At the r²SCAN level, MgCd2HgTe4 (P-42m) shows a cell volume per atom of 34.9 Å3/atom.
At the OFR2 level, BaGa₂In₂ (I4/mmm) (+1.2% biaxial strain in the (110) plane) shows a cell volume per atom of 25.5 Å3/atom.